Within ωB97M-V//PBE0-D3(BJ), gaseous BiH (remark: spin-orbit coupling is treated only roughly) is found to have a ground-state 2S+1 of 3.
P on O's site in alpha-Al2O3 [R-3c] (net spin 0 μB at charge +3 and 1 μB at charge +2, in a metastable form at charge +2) was studied in r2SCAN (remark: it has rearranged away from the named sites; one charge is never the lowest (negative U); such energies were too low in their lab check), where its vertical luminescence energy for conduction-band electron capture, initial defect charge +3 equals 1.48 eV, its Franck-Condon photoionization energy for electron release from charge +2 equals 4.92 eV, its classical (Franck-Condon) emission energy for radiative hole capture at charge +2 equals 2.23 eV and its E_opt (vertical), hole photoionization to the valence band from charge +3 equals 5.67 eV.
Within transition-state theory on r²SCAN+rVV10, the reaction [C5H7O2]* + Hf(NMe2)4 → NMe2* + [C5H7O2]Hf(NMe2)3* (Hf(NMe2)4 = tetrakis(dimethylamido)hafnium) at a full inhibitor layer of acetylacetone (enol) (bound by Hacac + OH* → C5H7O2* + H2O; 3.1 per nm²) on a-Ta2O5 with an OH site density of 4.7 sites/nm² (1.27 nm² supercell, gas pressure 10 Pa) (remark: not checked against measurements; an unconfirmed saddle; one patch of a glass that a learned potential made; the slab has a lower form; with estimated vibrations) is found to have a log10 of the first-order pre-exponential factor for reaction of the adsorbed species in s⁻¹ at 250 °C of 8.5 and a common logarithm of the forward reaction rate coefficient (per second, from the adsorbed state) at 250 °C of -8.6.
Within HSE06 on r²SCAN geometries, an H atom (neighbours In at 1.87 Å (which has 5 O), In at 1.93 Å (5 O); nearest O at 2.35 and 2.52 Å) at interstitial H (charge -1; as H on metal; nearest metals In at 1.9 Å, In at 1.9 Å, Ga at 2.8 Å, Ga at 2.9 Å and In at 3.2 Å) in a-InGaZnO (In:Ga:Zn = 4:2:3) (remark: such values missed their lab check, which had only other elements; a learned potential made the glass; usually not the lowest form at this charge) is found to have a ²H C_Q of 0.074 MHz and an EFG asymmetry parameter η of 0.04.
a 5-atom Pd cluster on TiN(111) terminated by a complete NH layer at the positions of the next N layer (lowest-energy non-flat-lying structure) was studied in r²SCAN+rVV10 (remark: an idealized termination), where its shortest intracluster Pd–Pd distance equals 2.55 Å, its shortest distance to a surface H atom equals 2.03 Å, its overall charge state of the cluster from Bader charge analysis equals -0.05 e, its Hirshfeld net spin population N↑ − N↓ of the cluster equals 1.6 Bohr magnetons and its metal–support adhesion energy of the whole cluster, with the free cluster held in its adsorbed shape (positive if bound) equals 2.60 eV.
The reaction Si-N + H2S → Si-SH + H-N of one molecule with one Si-N bond in hydrogenated amorphous silicon nitride (SiN:H) with 20% H (modelled as Si44N62H26) (at one 1.79 Å bond picked for a low transition state, with the attacked Si bonded to 1 H and 3 N, and the leaving N to 1 H and 2 Si at angles of 119° and 126° to the bond) was studied in r²SCAN on r²SCAN+rVV10 geometries (remark: barely checked against measurements; the glass is a bond-switching model; probably about 0.2 eV too low, to judge by coupled cluster on molecules; includes a lasting rearrangement of the glass), where its saddle-point energy (isolated molecule + pristine glass taken as zero) equals 0.82 eV.
A defect pair of an interstitial H atom and substitutional F on the O site in baddeleyite-type HfO2 (charge +1, spin 1/2, on the O site with 3 Hf at a mean 2.08 Å, about C1 symmetry, nucleus: F with 3 Hf at 2.15 to 2.26 Å and 1 O at 2.47 Å, part of the defect, 3.9 Å from the atom with the most spin) was studied in PBEsol on HSE06 geometries (remark: this charge is never the stable one; in a test radical the isotropic part was over 25% off the all-electron value), where its Fermi contact hyperfine constant for ¹⁹F equals -0.49 MHz and its axial component b of the fluorine-19 hyperfine interaction (A∥ = a_iso + 2b) equals 0.62 MHz.
the gas-phase dissociative ionization e⁻ + SbH2(OiPr) → SbH2⁺ + OiPr + 2 e⁻ was studied in PBE0-D3(BJ)//ωB97X-D3(BJ) (remark: not checked against measurements), where its thermochemical reaction threshold ΔE(0 K) equals 11.35 eV.
polar orthorhombic (Pca21) ZrO2 with 12.5% Ge on the cation sites, the dopants filling adjacent cation planes in turn, normal to the a axis (Zr28Ge4O64 cell at zero stress, most favorable ferroelectric switching path found without constraints in 32 formula units) was studied in r2SCAN (remark: not checked against measurements), where its ΔE_sw (switching barrier) equals 15.6 meV per formula unit.
Within optB88-vdW//rev-vdW-DF2, beta-MoB2 [R-3m] (remark: not checked against measurements) is found to have a temperature-dependent free energy of formation evaluated at 200 °C in the harmonic approximation of -0.411 eV atom⁻¹, a temperature-dependent free energy of formation evaluated at 300 °C in the harmonic approximation of -0.411 eV atom⁻¹ and a temperature-dependent free energy of formation evaluated at 400 °C in the harmonic approximation of -0.411 eV atom⁻¹.
Within DD-PBE0 on r²SCAN+rVV10 geometries, TiO2:Mg,H (rutile, 1 Mg_Ti + 2 H_i in 8 f.u.) (lowest-energy configuration found, relaxed to zero stress, space group Cm) (remark: not checked against measurements) is found to have a calculated bandgap energy of 3.84 eV.
Within DD-RSH-CAM, interstitial C in wurtzite CdSe [P63mc] (remark: a lower state may be missing; a further charge may be stable; this method missed its lab check) is found to have a lowest thermodynamically stable charge state of 0.00 e.
A defect pair of an interstitial H atom and substitutional B on the C site in 4H-SiC [P63mc] (4H polytype, charge -1, spin 1/2, on the quasi-cubic site of C, about Cs symmetry, nucleus: C with 4 Si at 1.87 to 1.89 Å, 3.44 Å from the atom with the most spin) was studied in r²SCAN on HSE06 geometries (remark: this charge is never the stable one), where its net spin within the atom's Voronoi cell equals 0.025 electrons.
AlH3F(a) → AlH3(a) + F(a) on the Al-terminated (110) face of Al3Ta was studied in harmonic transition-state theory on optB88-vdW//rev-vdW-DF2 (remark: the same calculation in rev-vdW-DF2 missed its lab check on barriers; only an estimate, as no saddle converged), where its log10(k_f/s⁻¹) at 200 °C equals 11.0, its log10(k_f/s⁻¹) at 300 °C equals 11.4, its log10(k_f/s⁻¹) at 400 °C equals 11.7 and its log10 k_b (s⁻¹ per site, unit coverages) at 300 °C equals 11.1.
gaseous SiBr(NMe2)3 (name: bromotris(dimethylamino)silane) was studied in binary-encounter-Bethe (BEB) theory on Hartree-Fock orbitals with an ωB97M-V threshold (remark: not checked against measurements), where its maximum total electron ionization cross section σ_max equals 29.8 Å² and its electron energy at the ionization cross section maximum equals 74 eV.
a T-phase (P42/nmc) Hf0.5Zr0.5O2 (110) film with 2 layers of metal ions and vacuum on both sides (orientation given in the axes of a 3.6 × 3.6 × 5.2 Å cell, Hf planes alternating with Zr planes, 2 H2O per surface, in-plane cell area 26 Å²) was studied in HSE06 on r²SCAN+rVV10 geometries (remark: the same calculation in r2SCAN+rVV10 missed its lab check), where its surface energy per unit area (mean of both faces, relative to the crystal and free H2O at 0 K) equals -0.12 J/m^2.
Within ωB97M-V/SMD//B3LYP-D4, the aqueous oxidation of the Si-H bond of Si(OSiH3)(SiH3)(OH)-H (a cluster model of silicon with oxygen) by peracetic acid (3 further explicit waters, etchant at 1 mol/L, multistep oxidation) (remark: this method missed its lab check) is found to have an electronic energy of the reactant complex relative to the isolated reactants of -40.3 kJ mol⁻¹, an electronic energy ΔE of transition state 1 (2 hydrogen transfers and Si–O bond formation) referenced to the free reactants of 6.1 kJ mol⁻¹, a relative electronic energy of the adduct intermediate (separated reactants set to zero) of -5.4 kJ mol⁻¹, an electronic energy of the second transition state relative to the separated reactants (H-O forms, Si-H breaks, O-O breaks and H transfer) of 33.7 kJ/mol and a ΔE_elec of the product complex vs. separated reactants of -505.0 kJ mol⁻¹.
Within ωB97M-V//ωB97X-D3(BJ), gaseous RhCl(PF3) is found to have a multiplicity of the electronic ground state of 3.
Within r²SCAN-D4/SMD//B3LYP-D4 with no outer waters and a literature proton hydration energy, the aqueous equilibrium [Ru(C2H7NO)(H2O)4]³⁺ ⇌ [Ru(C2H6NO)(H2O)4]²⁺ + H⁺ (ligand, in any protonation state: ethanolamine) (remark: the same calculation in ωB97M-V/SMD missed its lab check; the method's mean absolute error on like measurements is 4.0 log units) is found to have a pK_a at 25 °C of -7.6.
one Ca atom on free-standing pristine monolayer 1T-PtSe2 (where it lands) was studied in r²SCAN+rVV10 (remark: this method missed its lab check), where its normal distance to the central plane of the 2D layer equals 2.73 Å.
The etch step (*Si)SiHCl2 + HF(g) → *SiH + SiHCl2F(g) (HF breaking the last Si-Si back bond) on Si(111) with a single hydrogen atom chemisorbed on each first-layer silicon atom (A_cell = 1.15 nm²) was studied in HSE06-D3(BJ)//r²SCAN+rVV10 (remark: not checked against measurements), where its E_ads of the reactant (negative if bound) equals -0.20 eV, its overall reaction energy (isolated reactants to isolated products) equals -0.76 eV, its energy change on forming the adsorbed products from the separated reactants equals -1.06 eV and its desorption energy E_des of the volatile product equals 0.31 eV.
A C atom (bonded to 3 H and Si; one of 3 alike) of intact adsorbed SiMe3(NMe2) on clean W(110) surface (at a coverage of 0.88/nm²) was studied in r²SCAN ΔSCF on r²SCAN+rVV10 geometries (remark: not checked against measurements; the hole is probably overscreened in this small cell; a charge-transfer final state, so the main line may lie higher), where its C 1s BE shift from C attached to 3 H and one Si in TMSDMA vapor, after addition of the adsorbate-free substrate's work function equals 0.49 eV and its final-state contribution to the C 1s core-level shift relative to C bonded to 3 H and Si in gas-phase SiMe3(NMe2) (work function of the adsorbate-free surface added) equals -1.39 eV.
Within r2SCAN, diffusion of P along the Σ9 (221)[1-10] symmetric tilt grain boundary of fcc Cu (remark: this method missed its lab check) is found to have a vacancy-mediated migration barrier of substitutional P on Cu sites along [1-10], as an P–vacancy pair of 0.45 eV, a vacancy-mediated migration barrier of substitutional P on Cu sites along [11-4], as an P–vacancy pair of 1.00 eV, an E_m^[1-10] (P interstitial/interstitialcy) of 0.57 eV and an E_m^[11-4] (P interstitial/interstitialcy) of 1.00 eV.
Within PBE0-D3(BJ)//ωB97X-D3(BJ), the ionizing collision of an electron with a free CrH molecule yielding Cr + H⁺ + 2e (remark: not checked against measurements) is found to have a thermochemical reaction threshold ΔE(0 K) of 15.71 eV.